crystal & symmetry & method & E$_{f}$ [eV atom⁻¹] \\
\hline
NiCuAl$_{3}$ & P3m1 & PET-OMat-S (machine-learned potential) & -0.43 \\